Calculated properties

(Zn, Zr) co-doped layered hexagonal AlN with 16.7% Zn and 16.7% Zr on the cation sites, layers held flat (clamped to the wurtzite phase's (0001) plane at +2% biaxial strain, one quasi-random Al32Zn8Zr8N48 cell) was studied in r²SCAN+rVV10, where its effective number of nearest neighbors of Al equals 3.7, its average bond length of Al equals 1.887 Å, its effective number of nearest neighbors of Zn equals 3.7, its average bond length of Zn equals 1.998 Å, its effective number of nearest neighbors of Zr equals 4.4 and its average bond length of Zr equals 2.068 Å. Within RPBE on r²SCAN+rVV10 geometries, a shorted capacitor of wurtzite Al0.67Sc0.33N (0001) between Pt(111) electrodes (8 cation planes thick, ordered alloy with zigzag chains of the rarer cation, fcc Pt strained to fit the film, abrupt single-domain model, with Hf in place of all the outermost cations at its top interface, at the bottom electrode) (remark: the same calculation in r2SCAN+rVV10 missed its lab check; includes any change in the interface's bonding) is found to have a change in the interfacial barrier E$_C$ − E$_F$ on ferroelectric switching (P away from minus toward the electrode) of -0.32 eV.